Simulation summary

RbLiCmO3 in Cmcm / HSE06 / theoretical direct band gap: 1.01 eV
monoclinic Br₄F₂In₂U in C2/m / HSE06 / theoretical direct band gap: 3.37 eV
C10H6Cl2N2S2 in P-1 / r2SCAN+rVV10 / theoretical direct band gap: 2.59 eV
cubic Be₃Ge₃Mn₄O₁₂Se in P4̄3n / HSE06 / theoretical direct band gap: 3.93 eV
orthorhombic Cl₁₁Mo₃N₂ in Pca2₁ / HSE06 / theoretical direct band gap: 1.47 eV
triclinic NiO₈P₂SrZn in P1̄ / HSE06 / theoretical direct band gap: 5.48 eV
Be2B24C in C222 / r²SCAN / theoretical direct band gap: 2.73 eV
monoclinic Co₄IrS₈ in C2/m / HSE06 / theoretical direct band gap: 0.07 eV
trigonal Ra₂S₃Sr in P3̄m1 / HSE06 / theoretical direct band gap: 3.42 eV / theoretical E_gap with SO coupling: 3.19 eV / theoretical minimum direct band gap with spin-orbit coupling: 3.27 eV
monoclinic Cs₂HfS₆Sc₂ in C2/m / HSE06 / theoretical direct band gap: 3.17 eV / theoretical E_gap with SO coupling: 2.53 eV / theoretical minimum direct band gap with spin-orbit coupling: 3.16 eV
tetragonal Ba₃Np₂O₇ in I4/mmm / HSE06 / theoretical direct band gap: 3.00 eV
hexagonal BaTe in P6₃/mmc / HSE06 / theoretical direct band gap: 2.35 eV / theoretical E_gap with SO coupling: 1.90 eV / theoretical minimum direct band gap with spin-orbit coupling: 2.21 eV
monoclinic Au₂K₂Te₄U in C2/m / HSE06 / theoretical direct band gap: 1.00 eV
ZnSiP in C2/m / HSE06 / theoretical direct band gap: 0.67 eV / theoretical E_gap with SO coupling: 0.61 eV / theoretical minimum direct band gap with spin-orbit coupling: 0.67 eV
Rb2OsOCl5 in I4mm / r2SCAN+rVV10 / theoretical direct band gap: 0.36 eV / theoretical E_gap with SO coupling: 0.39 eV
orthorhombic BaF₄Pd in Fddd / r²SCAN / theoretical direct band gap: 1.69 eV